Task: estimate the r²SCAN result for the 193Ir Mössbauer spectrum of Ni6IrZn5 (space group Immm).
Answer: Mössbauer quadrupole splitting of iridium -0.84 mm/s, main component V_zz of the EFG tensor at Ir -5.00 ×10²¹ V/m² and η_Q(Ir) 0.72

Q: What does r²SCAN with HSE06 band edges give for Ce on Na's site in Na3SbO3 (space group I-43m)?
A: The (−/2−) level's depth below the conduction band minimum is 0.13 eV.

Q: What does r²SCAN with HSE06 band edges give for V_{O} in ZnZrNb2O8 (space group P2, monoclinic) (Wyckoff position 2e at (0.28, 0.8, 0.81)) (remark: further charges may be stable)?
A: The (2+/0) level relative to the valence band maximum is 3.72 eV and the (2+/0) level's depth below the conduction band minimum is 1.14 eV.

Q: What does r²SCAN+rVV10 give for AuScSnTe3 (space group Cmcm, orthorhombic)?
A: The main component V_zz of the EFG tensor at Au is 2.64 ×10²¹ V/m², the η_Q(Au) is 0.58, the Au NQCC (absolute value) is 34.9 MHz and the highest pure quadrupole resonance frequency of gold is 18.4 MHz.